Crystal  Symmetry  Case  Method  Remark  Result
AsGa  -  point defect O_As, spin-polarized, total moment 0 μB at charge state +1 and 1 μB at charge state 0  HSE  one charge is never the lowest (negative U); such values missed their lab check  emission bandwidth at 0 K for hole capture by a center of charge 0 0.18 eV
amorphous oxide of In and Zn in the atomic ratio 1:3  -  O atom (neighbours Zn at 1.98 Å (which has 4 O), Zn at 2.02 Å (4 O), In at 2.17 Å (5 O), In at 2.37 Å (6 O)), quenched structure 6, no defects, broadening of 1 eV, energy axis shifted so the ZnO peak matches experiment  LAK with a full core hole on r2SCAN geometries  not checked against measurements; a learned potential made the glass  cross section at the 1st of 3 maxima in the O K-edge NEXAFS spectrum 0.91 Mb; σ_abs at O K-edge peak 2 of 3 0.85 Mb; peak absorption cross section σ_peak at the oxygen K edge (3rd peak out of 3) 0.41 Mb
H interstitial in amorphous In-Sn-Zn-O (In:Sn:Zn = 1:1:1)  -  mean over samples, Fermi level at the conduction band minimum, against ½H2  r²SCAN  a learned potential made the glass; the activation energy is too high, to judge by measurements on In-Ga-Zn oxides  formation plus migration energy for long-range diffusion, from the lowest-energy site, charge state +1 -0.23 eV
180° domain wall on the (010) plane of Pca2_1 ZrO2  -  reversed tetragonal pattern, in-register polar layers, locally Pbca, under -3% biaxial strain across the polar axis  LDA on r2SCAN+rVV10 geometries  not checked against measurements  coherent domain-wall motion barrier per step, with O kept in its cation tetrahedron 310.3 mJ/m²
low-density amorphous SiO2  -  reaction Si-O + H2 → Si-H + H-O of one molecule with one Si-O bond, search over bonds of this kind, lowest result  rev-vdW-DF2 on r2SCAN+rVV10 geometries  barely checked against measurements; the glass is a bond-switching model; probably about 0.2 eV too low, to judge by coupled cluster on molecules  transition state energy E_TS (referenced to the free gas and pristine glass) 1.94 eV
amorphous oxide of Ga and Zn in the atomic ratio 1:5  -  O atom (neighbours Zn at 1.94 Å (which has 4 O), Zn at 1.97 Å (4 O), Zn at 1.98 Å (4 O), Zn at 2.05 Å (3 O); 2.85 Å from the defect) at an O vacancy (charge 0; the missing O was bonded to 4 Zn; nearest metals Zn at 1.3 Å, Zn at 1.7 Å, Zn at 1.8 Å, Zn at 2.9 Å and Zn at 3.5 Å), broadened by 1 eV, energy scale aligned to the experimental peak of ZnO  r2SCAN with half a core hole  not checked against measurements; a learned potential made the glass  cross section at the 1st of 2 maxima in the O K-edge NEXAFS spectrum 1.19 Mb; σ_abs at O K-edge peak 2 of 2 0.69 Mb
elementary step CH3OH* → CH3* + OH* over Ir(211) at an (EtCp) precoverage of 1.6 per nm²  -  1.82 nm² surface supercell  RPBE//rev-vdW-DF2  not checked against measurements  reaction energy for separately adsorbed reactants and products -1.04 eV
reactant complex of the gas-phase abstraction Nb((CH3)3CN)(N(CH3)2)3 + CH3 → Nb(CH3C(CH2)(CH3)N)(N(CH3)2)3 + CH4  -  spin multiplicity 2  PBE0-D3(BJ)//ωB97X-D3(BJ)  not checked against measurements  relative enthalpy ΔH at 298 K (isolated reactants taken as zero) -5.5 kJ/mol
Mo3Si  Pm-3n  point defect Zn_Si  PBEsol on r2SCAN geometries  not checked against measurements  dissolution energy of Zn with elemental bulk Zn and Si as reference states 1.26 eV
reaction 1/3 AlH3(N(CH3)3)(g) + 1/3 [CuI]3(g) → Cu(s) + 1/3 AlI3(g) + 1/3 N(CH3)3(g) + 1/2 H2(g)  -  -  r2SCAN+rVV10//rev-vdW-DF2  this method missed its lab check, putting depositions too far uphill  E_elec(products) − E_elec(reactants) -0.92 eV; Gibbs free energy change at 200 °C for gaseous reactants and products each at 1 bar -1.17 eV; Gibbs free energy change at 300 °C for gaseous reactants and products each at 1 bar -1.21 eV; Gibbs free energy change at 400 °C for gaseous reactants and products each at 1 bar -1.26 eV
Si  -  nearest-neighbor In_Si–C_i pair, spin-polarized, total moment 1 μB at charge state 0 and 0 μB at charge state -1  r²SCAN  this method missed its lab check  E(0/1-) - E_VBM 0.44 eV; E_CBM - E(0/1-) 0.33 eV
amorphous indium gallium zinc oxide with an atomic ratio of In:Ga:Zn = 1:3:6  -  O atom (bonded to 1 In, 1 Ga and 2 Zn; 2.50 Å from the defect) at an O vacancy with one H 3.7 Å away (charge -1; as H on metal; the missing O was bonded to 1 Ga and 3 Zn; the metals nearest to the vacant site are Ga at 1.3 Å, Ga at 1.7 Å, Zn at 2.3 Å, Zn at 3.3 Å and Zn at 3.4 Å)  HSE06 on r2SCAN geometries  such values missed their lab check; a learned potential made the glass; metals trap two of the electrons, and in HSE06 such forms are almost never as stable as charge +1; the sign means little, as η is near 1  ¹⁷O quadrupolar coupling constant C_Q -1.99 MHz
interstitial F in amorphous Ga-Zn-O with an Ga/Zn atomic ratio of 2/1  -  mean over sites, E_F = E_CBM, vs. ½F2  DD-PBE0  a learned potential made the glass; not checked against measurements  formation energy in charge state -1 -4.22 eV
amorphous Ga2O3 network  -  reaction Ga-O + H2 → Ga-H + H-O of one molecule with one Ga-O bond, single typical site: bond length 1.92 Å, Ga under attack with 5 O neighbors, departing O with 3 Ga neighbors and angles to the bond of 113° and 115°  transition-state theory on r2SCAN+rVV10  not checked against measurements; a learned potential made the glass; may be several orders of magnitude too high; the search is unsure in glasses with a metal; reducing the cations instead may be far more favourable; a higher saddle may lie on the way; no tunnelling or back reaction  decadic logarithm of the rate coefficient in s⁻¹ for a molecule in the site neighbouring the bond at 25 °C -12.5; log₁₀ of the pseudo-first-order rate constant per bond in s⁻¹, in equilibrium with gas at 1 bar and 25 °C -31.1
Co atom migration along the coincidence-matched Cu(111)/TiN(111) heterointerface with Ti-terminated TiN  -  4:3 heterointerface supercell, azimuthal angle 30°, misfit strain of -2.4% and -2.4% accommodated in TiN  RPBE  the same calculation in r2SCAN missed its lab check; an idealized interface  energy of substitutional Co relative to the lowest-energy Co configuration there 0.00 eV
HfO2  Pca2_1  nearest-neighbor F_O–N_O pair, charge -1, spin 1/2, on the O site with 3 Hf at a mean 2.10 Å and the O site with 4 Hf at a mean 2.18 Å, about C1 symmetry, nucleus: O with 3 Hf at 2.03 to 2.15 Å, 2.15 Å from the atom with the most spin  r2SCAN on HSE06 geometries  this charge is never the stable one; the electron may be partly the host's own  ¹⁷O C_Q 1.94 MHz; net spin within the atom's Voronoi cell 0.070 electrons